Within PBE0-D3(BJ), gaseous AlMe2(NEtMe) is found to have an Al-L bond length (L bound through C) of 1.956 Å, an Al-L bond length (L bound through N) of 1.781 Å, an IAO partial charge of the central Al atom of 1.14 e and a QTAIM charge on the central Al of 2.33 e. Within ωB97X-D3(BJ), the transition state of the gas-phase reaction Al(CH3CH(CH3)O)(CH3)2 + cyclo[OSiH2OSiH2OSiH2] → Al(OSiH2OSiH2OSiH2CH3)(CH3CH(CH3)O)(CH3) (singlet path; second reactant: a molecular model of a siloxane ring of three Si; surface modeled: silica) is found to have a r_Al–C (breaking bond) of 2.13 Å, a Mayer bond index of the breaking Al···C bond of 0.54, a r_Si–O (breaking bond) of 1.87 Å, a Mayer bond index of the breaking Si···O bond of 0.60, a r(Al–O) for the bond being formed of 1.80 Å and a forming-bond Al-O Mayer BO of 0.68. Within ωB97X-D3(BJ), an intermediate of the gas-phase ligand exchange Mo(CH2CHCH2)Cp(CO)2 + AlH3 → MoHCp(CO)2 + AlH2(CH2CHCH2) (singlet, with both the old and the new bonds) is found to have an Al–C separation for the bond created by the reaction of 2.25 Å and a Mayer bond order of the Al–C bond formed in the reaction of 0.76. gaseous AlMe2(OMe) was studied in PBE0-D3(BJ), where its Al-L bond length (L bound through C) equals 1.944 Å, its Al-L bond length (L bound through O) equals 1.696 Å, its IAO partial charge of the central Al atom equals 1.27 e and its QTAIM charge on the central Al equals 2.36 e. Within ωB97X-D3(BJ), gas-phase silyl group transfer between Al(CH3)2Cl and SiH4 producing Al(SiH3)(CH3)Cl and CH4 is found to have an Al–C bond distance (reacting bond, first reactant) of 1.94 Å, a MBO(Al–C) for the reacting bond in the first reactant of 1.10, an Al partial charge in the first reactant (Hirshfeld scheme) of 0.58 e, a length of the reacting H–Si bond in the second reactant of 1.48 Å and a H-Si Mayer BO (reacting bond, reactant 2) of 0.96. gaseous AlMe2Cl(SMe2) was studied in PBE0-D3(BJ), where its Al-L bond length (L bound through C) equals 1.957 Å, its Al-L bond length (L bound through Cl) equals 2.169 Å, its Al-L bond length (L bound through S) equals 2.463 Å, its IAO partial charge of the central Al atom equals 0.95 e and its QTAIM charge on the central Al equals 2.33 e. Within ωB97X-D3(BJ), gaseous AlMe2(NEt2) (name: (diethylamido)dimethylaluminium) is found to have a centre-to-ligand Al–C distance of 1.955 Å, an Al-N internuclear distance of 1.780 Å, a ∠C–Al–C of 124 ° and an angle C-Al-N of 118 °. Within PBE0-D3(BJ), gaseous AlMe3(NCMe) (NCMe: acetonitrile) is found to have an Al-L bond length (L bound through C) of 1.977 Å, an Al-L bond length (L bound through N) of 2.058 Å, an IAO partial charge of the central Al atom of 1.07 e and a QTAIM charge on the central Al of 2.36 e. Within ωB97X-D3(BJ), the product complex of the gas-phase ligand exchange Al(CH3)2Cl + AlI3 → Al(CH3)ClI + Al(CH3)I2 (singlet) is found to have an Al–C separation for the bond created by the reaction of 1.93 Å and a Mayer bond order of the Al–C bond formed in the reaction of 1.17. Within ωB97X-D3(BJ), the pre-reaction complex of the gas-phase ligand exchange Zn(C2H5)2 + AlI3 → Zn(C2H5)I + Al(C2H5)I2 (multiplicity: singlet) is found to have an Al–C separation for the bond created by the reaction of 3.07 Å and a Mayer bond order of the Al–C bond formed in the reaction of 0.03. Within ωB97X-D3(BJ), the product complex of the gas-phase ligand exchange Ru(CH3)Cp(CO)2 + AlH3 → RuHCp(CO)2 + AlH2(CH3) (multiplicity: singlet) is found to have an Al–C separation for the bond created by the reaction of 1.97 Å and a Mayer bond order of the Al–C bond formed in the reaction of 1.06. gaseous AlMeI⁻ (singlet, anion of: iodo(methyl)aluminium) was studied in ωB97X-D3(BJ), where its Al-C internuclear distance equals 2.031 Å, its Al-I internuclear distance equals 2.728 Å and its angle C-Al-I equals 94 °.